Calculated properties

Task: estimate the hybrid DFT (HSE06) result for ZrSnO<sub>4</sub> (Pc).
Answer: calculated band gap 4.8 eV

Q: What does rSCAN give for Hf<sub>3</sub>Al<sub>3</sub>C<sub>5</sub> (P6<sub>3</sub>/mmc)?
A: The density of states within about 0.4 eV of the Fermi level is 0.076 states/eV per atom.